Calculated properties

RPBE//rev-vdW-DF2 gives the reaction Co(EtCp)2* → Co(cyclo[C(CHCH3)CHCHCHCH])(EtCp)* + H* on Si-terminated CoSi2(111) precovered with 16.1 Si per nm² (surface cell area 1.49 nm²) (remark: it binds differently on the clean surface) a transition-state energy relative to that on the clean surface, both referenced to the gas phase of -0.11 eV. PBEsol predicts that the band of the O-H stretch of hydrogen-bonded OH bonded to two Al (one mode per cell) at the reacting site after the step O-SiMe3* + Al2Me6 → O-Al2Me5* + SiMe4 (earlier: SiMe3(NMe2) binds at O-H and loses NMe2 as HNMe2) on OH-terminated α-Al₂O₃(0001) with 15.3 bridging OH nm⁻² (cell area 1.4 nm²) (remark: not checked against measurements; the product may have lower forms) has an IIR per cell (E ⊥ surface) of 210 km/mol. harmonic transition-state theory on r²SCAN+rVV10//rev-vdW-DF2 predicts that the surface step AlH(CH₃)₂(ads) → AlH(CH₃)(ads) + CH₃(ads) on Al/Sc-terminated Al₃Sc(111) with a preadsorbed CH₃ coverage of 8.6 nm⁻² (surface cell area 1.16 nm²) (remark: the same calculation in rev-vdW-DF2 missed its lab check on clean surfaces' barriers; the layer rearranges into a higher form than its reference, and a lower one may exist) has a log10 of the site-normalized backward rate constant in s⁻¹ at unit coverages, 300 °C of 8.9. r²SCAN on r²SCAN+rVV10 geometries predicts that the adsorbed product of the step O-SiMe3* + Ti(OiPr)4 → O-Ti(OiPr)3* + SiMe3(OiPr) (earlier: SiMe3(NMe2) binds at O-H and loses NMe2 as HNMe2) on α-cristobalite SiO₂(101) with 4.9 Q³ silanols/nm² (at a coverage of 0.61/nm²) (remark: the product may have lower forms) has an adsorbate-induced vacuum level shift relative to the adsorbate-free surface of -0.74 eV. r²SCAN gives zirconium mononitride (ZrN) [#225] (tensile loading in the [111] direction, uniaxial stress state) (remark: past the first instability in r2SCAN) a tensile Cauchy stress σ at a strain of 35% of 89.5 GPa, a tensile Cauchy stress σ at a strain of 37.5% of 92.0 GPa, a tensile Cauchy stress σ at a strain of 40% of 93.3 GPa, a tensile Cauchy stress σ at a strain of 42.5% of 94.1 GPa, a tensile Cauchy stress σ at a strain of 45% of 93.7 GPa and a tensile Cauchy stress σ at a strain of 47.5% of 92.1 GPa. binary-encounter-Bethe (BEB) theory on G0W0 levels//ωB97X-D3(BJ) predicts that gaseous Hf(CH2Ph)Cl3 (name: (benzyl)trichlorohafnium) (remark: not checked against measurements) has a total ionisation cross section σ_ion for 70 eV electrons of 31.0 Å², a total ionisation cross section σ_ion for 100 eV electrons of 29.8 Å², a total ionisation cross section σ_ion for 200 eV electrons of 23.2 Å², a total ionisation cross section σ_ion for 500 eV electrons of 13.4 Å² and a total ionisation cross section σ_ion for 1000 eV electrons of 8.08 Å². HSE06 on r²SCAN geometries gives a Zn atom (bonded to 4 O; 3.21 Å from the defect) at an O vacancy holding one H (charge -1; as H on metal; the missing O was bonded to 2 In, 1 Ga and 1 Zn; nearest metals In at 1.8 Å, In at 2.2 Å, Ga at 2.4 Å, Zn at 2.8 Å and Zn at 3.4 Å) in amorphous InGaZnO_x (In/Ga/Zn molar ratio 2/1/3) (remark: such values missed their lab check; a learned potential made the glass; it may ionize in a larger cell; metals trap two of the electrons, and in HSE06 such forms are almost never as stable as charge +1; includes a lasting rearrangement of the glass) a ⁶⁷Zn quadrupolar coupling constant C_Q of 24.8 MHz. r²SCAN predicts that a Ga atom (bonded to 4 O; to 5 O without the defect; 2.07 Å from the defect) at an O vacancy holding one H (charge -1; as H on metal; the missing O was bonded to 3 In and 1 Ga; nearest metals In at 1.9 Å, Ga at 2.1 Å, In at 2.1 Å, In at 2.6 Å and In at 3.3 Å) in amorphous In-Ga oxide (In:Ga = 2:1) (remark: not checked against measurements; a learned potential made the glass; the structure isn't a minimum in HSE06; it may ionize in a larger cell; metals trap two of the electrons, and in HSE06 such forms are almost never as stable as charge +1; without the cell's charged background, about 0.2 eV higher per unit of positive charge; with the core hole its sign may differ) has an initial-state Ga 1s core-level binding energy shift relative to the Ga average in the defect-free film of 0.37 eV and an initial-state Ga 1s core-level binding energy shift relative to the same atom in the defect-free structure of 0.44 eV. transition-state theory with Eckart tunneling on ωB97M-V//ωB97X-D3(BJ) predicts that the gas-phase abstraction Pt(CH3)2(cod) + O → Pt(CH2)(CH3)(cod) + OH (cod: 1,5-cyclooctadiene) (remark: not checked against measurements) has a common logarithm of the limiting high-pressure reaction probability per collision at 100 °C of -3.1, a common logarithm of the limiting high-pressure reaction probability per collision at 200 °C of -3.1, a common logarithm of the limiting high-pressure reaction probability per collision at 300 °C of -3.1 and a common logarithm of the limiting high-pressure reaction probability per collision at 400 °C of -3.1. HSE06-D3(BJ) on r²SCAN+rVV10 geometries gives a bilayer of MoSiGeN4 (N-Si-N-Mo-N-Ge-N from the bottom) on WSi2N4 in AbBcBbA CbBaBbC stacking (site letters run upward, cations lowercase and anions uppercase, layers constrained to equal in-plane lattice constants) (remark: not checked against measurements; sensitive to the layer spacing, which this method didn't relax) an E − E(AbBcBbA BaAcAaB) of 65.91 meV per unit cell. LAK with a full core hole on r²SCAN geometries predicts that an O atom (of a hydroxyl; neighbours Ga at 1.93 Å (which has 4 O), Ga at 2.03 Å (5 O), In at 2.46 Å (6 O); H at 0.997 Å; 1.0 Å from the defect) at interstitial H (charge +1; as a hydroxyl; nearest metals Ga at 2.5 Å, In at 2.6 Å, Ga at 2.6 Å, Ga at 2.7 Å and In at 2.8 Å) in amorphous ternary oxide containing indium and gallium in a mole ratio of 1 to 5 (remark: such values missed their lab check; a learned potential made the glass) has a chemical shift of the O K absorption edge onset vs. the same atom with the defect absent of 1.83 eV and a defect-induced shift of the same atom's O K-edge absorption centroid of 0.84 eV. r²SCAN with HSE06 band edges gives Au on B's site in cubic BAs [F-43m] a no-phonon line energy for hole trapping by the defect in charge state -1 of 1.03 eV, a Franck–Condon shift for hole capture at charge -1 of 0.09 eV, an average vibrational quantum for hole capture by a center of charge -1 of 69 meV, a lower limit on the Huang–Rhys factor for hole capture by a center of charge -1 of 1.2, a classical barrier ΔEb for non-radiative hole capture in the -1 charge state of 2.60 eV and a PL FWHM (300 K, hole capture, initial charge -1) of 0.19 eV. HSE06 on r²SCAN geometries predicts that a Ga atom (bonded to 5 O; 3.98 Å from the defect) at an O vacancy (charge 0; the missing O was bonded to 2 In and 1 Ga; nearest metals Ga at 1.6 Å, In at 1.8 Å, In at 2.5 Å, In at 3.3 Å and In at 3.5 Å) in amorphous InGaZnO_x (In/Ga/Zn molar ratio 4/1/1) (remark: such values missed their lab check; a learned potential made the glass) has a C_Q(⁷¹Ga) of -12.5 MHz. HSE06 on r²SCAN geometries gives an O atom (bonded to 3 In and 1 Ga; 3.95 Å from the defect) at an O vacancy holding two H (charge 0; as two H on metals; the missing O was bonded to 2 In and 1 Ga; nearest metals In at 1.8 Å, Ga at 2.0 Å, In at 2.9 Å, Zn at 3.1 Å and In at 3.3 Å) in amorphous In-Ga-Zn oxide (In:Ga:Zn = 3:1:1) (remark: such values missed their lab check; a learned potential made the glass; includes a lasting rearrangement of the glass) a ¹⁷O quadrupole coupling constant (C_Q) of -2.37 MHz. LC-ωPBE-D3(BJ)/SMD//B3LYP-D4 gives the forward reaction of the aqueous equilibrium S(O)₂(OH)(OOH) + [SiH₂(OH)(BH₃)]⁻ ⇌ H₂SO₄ + [SiH₂(OH)(OBH₃)]⁻ (1 M undissociated species in pure water, implicit solvent only) (remark: checked against only a few measurements) a change in Gibbs energy on reaction at 25 °C of -494.6 kJ/mol. ωB97X-D3(BJ) predicts that the product complex of the gas-phase protolysis MoH(O)2Cl + H2 → MoH2(O)2 + HCl (singlet) has a S − S(separated reactants) at 298 K and 1 bar of -105.4 J/(mol K) and a Hirshfeld charge of the first reactant fragment of -0.03 e. HSE06 on r²SCAN geometries predicts that ZnTe (space group F-43m) doped with I to 1.1×10²¹ cm⁻³ (6.25% substitution of Te) (neutral dopants in a periodic supercell, lattice constants fixed at the undoped r2SCAN+rVV10 values, without SOC) (remark: not checked against measurements) has a Fermi level position above the conduction band edge of the undoped host in the rigid-band approximation (RBA) at the same electron count of 0.731 eV and a DOS at the Fermi level in the rigid-band approximation (undoped host, same electron density) of 7.1e+21 per eV per cm³. PBEsol on HSE06 geometries predicts that Ta on Si's site in 4H-SiC [P63mc] (4H polytype, charge 0, spin 1/2, on the quasi-cubic site of Si, about C1 symmetry, nucleus: Si with 4 C at 1.85 to 1.89 Å, 3.15 Å from the atom with the most spin, mean of 2 alike) (remark: not fully relaxed) has a Voronoi spin population of the atom of 0.019 electrons. r²SCAN on HSE06 geometries gives a Li–N defect pair (Li_Mg–N_O) in magnesia (MgO) (charge -1, spin 1/2, about C4v symmetry, nucleus: Mg with 5 O at 2.06 to 2.11 Å and 1 N at 2.14 Å, 2.14 Å from the atom with the most spin) a ²⁵Mg nuclear quadrupole coupling constant of 2.02 MHz and a Voronoi spin population of the atom of 0.047 electrons. HSE06 predicts that Cl interstitial near the amorphous HfO₂/amorphous InGaZn₄O₇ interface (3.2 Å into the amorphous InGaZn4O7 from interface 2, bonded to 3 Hf + 1 In + 1 Zn at charge +3, bonded to 2 Zn at charge -1) (remark: one site in one model; not converged with the cell's size; this method missed its lab check) has a U_eff (q = 0) of -0.11 eV. harmonic transition-state theory on rev-vdW-DF2 gives the loss of one H atom from adsorbed SiH₄ to the Rh(211) surface, leaving SiH₃* and H*, at a chlorine precoverage of 5.6 atoms per nm² (surface cell area 1.07 nm²) (remark: this method missed its lab check on clean surfaces' barriers; an adsorbed state may be short-lived; only a state on top of the layer, and a chemisorbed one may have been missed; it may split as it lands; no saddle, as the path falls straight to the products) a log10 kf(200 °C) in s⁻¹ of 11.7, a log10 kf(300 °C) in s⁻¹ of 11.6 and a log10 kf(400 °C) in s⁻¹ of 11.4. r²SCAN + harmonic transition-state theory gives N migration by the interstitial mechanism in IrO2 [P42/mnm] (at rest N takes a site of O and pushes that atom out) (remark: not checked against measurements; most of the impurity would be trapped at vacancies, so a measured diffusivity would be lower) a log10 of the diffusion coefficient in m²/s at 100 °C of -37.9, a log10 of the diffusion coefficient in m²/s at 400 °C of -23.6, a log10 of the diffusion coefficient in m²/s at 800 °C of -17.0, an activation energy for diffusion from the Arrhenius slope at 400 °C of 2.37 eV and a log₁₀ of the diffusivity prefactor in m²/s at 400 °C of -5.9. HSE06 predicts that a La–Ta defect pair (La_Hf–Ta_Hf) in monoclinic hafnia (charge -1, spin 1/2, about C1 symmetry, nucleus: O with 1 Ta at 2.04 Å and 2 Hf at 2.08 to 2.13 Å, 2.04 Å from the atom with the most spin) (remark: the sign means little, as η is near 1) has a ¹⁷O nuclear quadrupole coupling e²Qq/h of -1.80 MHz and a η of 0.95. ωB97X-D3(BJ) predicts that the reactant complex of the gas-phase reaction Ru(C2H5)Cp(CO)2 + SiCl(OSiH3)3 → Ru(C2H5)Cl(CO)2 + Si(OSiH3)3(cyclo[CHCHCHCHCH]) (singlet; second reactant: a molecular model of a chloride; surface modeled: silica) has a Ru–C distance (bond broken in the reaction) of 2.25 Å, a MBO of the Ru–C bond that breaks in the reaction of 1.84, a Si–Cl distance (bond broken in the reaction) of 2.04 Å, a MBO of the Si–Cl bond that breaks in the reaction of 1.17, a distance between the Ru and Cl atoms that become bonded in the reaction of 4.48 Å and a Mayer bond order for the ruthenium–chlorine bond established in the course of the reaction of 0.00.